Computed values

1. Na$_5$AgAs$_2$S$_8$ (space group Pm, No. 6), -1.5% uniaxial strain along [010]: DFT (r2SCAN) maximum distance from Na to its first-shell neighbors 2.799 Å
2. Na$_2$HgSnS$_2$Te$_2$ (space group Fmm2, No. 42), +1% uniaxial strain along [001]: hybrid DFT (HSE06) maximum distance from Na to its first-shell neighbors 2.741 Å
3. Na$_3$PuO$_4$ (space group Fmmm, No. 69), +3.6% biaxial strain in the (001) plane: DFT (PBEsol) (remark: doubtful: the result may have an error that comes from the set-up or the analysis) maximum distance from Na to its first-shell neighbors 2.495 Å
4. ferruccite (NaBF$_4$): DFT (PBEsol) maximum distance from Na to its first-shell neighbors 2.557 Å
5. Na$_2$AuCoO$_4$ (space group Pm, No. 6), -2% biaxial strain in the (100) plane: DFT (PBEsol) maximum distance from Na to its first-shell neighbors 2.552 Å, strain perpendicular to the (100) plane 0.447 %